Computed values

TASK run on BaRuIrGe2 (I-4m2) finished: calculated band gap = 0.0 eV